| crystal | system | theory | remark | reaction energy (from the separated reactants to the adsorbed products) [eV] |
|---|---|---|---|---|
| bare tungsten(110) | reaction pyrrole → NC4H4* + H* (by N-H scission), A = 1.13 nm² per cell | RPBE//r2SCAN+rVV10 | not checked against measurements | -1.21 |